At the PBE level, CoSiSb (Pbca, orthorhombic) shows an average volume per atom of 17 A^3/atom.